| crystal | system | theory | remark | ΔE<sub>B</sub>(Ni 2p3/2) relative to the substrate line [eV] |
|---|---|---|---|---|
| bare NiSi(010), in the setting Pnma, whose b is the shortest axis | surface Ni atom (bonded to 4 Si, and to Cl and Mo of the adsorbate; 0.4 Å above the adsorbate-free surface's top heavy atom) beside intact adsorbed MoO2Cl2, coverage 0.89 per nm² | PBEsol ΔSCF on r2SCAN+rVV10 geometries | its lab check passed, but had no case like this; the thin slab distorts; the surface is metastable, as it has a lower form | -0.79 |